Calculated properties

We ran HSE06 hybrid DFT on vacancy-compensated N-doped HfO2 (monoclinic, P21/c) with 9.38% N on anion sites and 4.69% vacancies on O sites (stress-free, Hf32O55N6 cell) (remark: not checked against measurements) and found that its shortest edge of the pseudocubic cell is 5.132 Å, its middle edge of the pseudocubic cell is 5.160 Å and its longest edge of the pseudocubic cell is 5.286 Å.

When the antipolar Pbca phase of Hf0.25Zr0.75O2 (stress-free, one quasi-random Zr24Hf8O64 cell) is calculated with r2SCAN+rVV10, the shortest edge of the pseudocubic cell is 5.022 Å, the middle edge of the pseudocubic cell is 5.075 Å and the longest edge of the pseudocubic cell is 5.250 Å.

When monoclinic (P21/c) HfO2 with Zr on 50% of the cation sites (stress-free, one quasi-random Hf16Zr16O64 cell) is calculated with DFT-LDA, the shortest edge of the pseudocubic cell is 5.067 Å, the middle edge of the pseudocubic cell is 5.161 Å and the longest edge of the pseudocubic cell is 5.228 Å.

We ran r2SCAN meta-GGA on the tetragonal polymorph of HfO2 (P42/nmc) with silicon replacing 9.38% of the host cations (stress-free, one quasi-random Hf29Si3O64 cell) (remark: not checked against measurements; the tetragonal cell is distorted, and is tetragonal only on average) and found that its shortest edge of the pseudocubic cell is 5.020 Å, its middle edge of the pseudocubic cell is 5.027 Å and its longest edge of the pseudocubic cell is 5.241 Å.